DFT results

At the r²SCAN level, ordered CaCuP₀.₅As₀.₅ in P6̄m2 (+1.6% uniaxial strain along [1-100]) shows a lowest q = 0 optical phonon frequency ν_opt (minus sign if imaginary) of 89.38 cm⁻¹.
According to r²SCAN, Sr₂Ru₂NiIrAs₄ in C222 (-2.4% biaxial strain in the (010) plane) has a lowest q = 0 optical phonon frequency ν_opt (minus sign if imaginary) of 30.53 cm⁻¹.
According to HSE06, RbCdP in P6₃/mmc has a lowest q = 0 optical phonon frequency ν_opt (minus sign if imaginary) of 46.20 cm⁻¹.
At the PET-OMat-S (machine-learned potential) level, Ta₃WCo₂ in Fmm2 shows a lowest q = 0 optical phonon frequency ν_opt (minus sign if imaginary) of 91.80 cm⁻¹.